DFT results

Formula  Space group  Theory  Remark  Energy of mixing from KC2N2I and KC2N2Br in the C2/m structure [meV/atom]
BrC$_4$IK$_2$N$_4$  #12  PET-OMAD-S (machine-learned potential)  doubtful: the cell and its end members may not have kept one structure  0.441